1. Li<sub>2</sub>Co(SO<sub>4</sub>)<sub>2</sub> (P2<sub>1</sub>/c, no. 14): r2SCAN+U elastic constant (C46) 1.3 GPa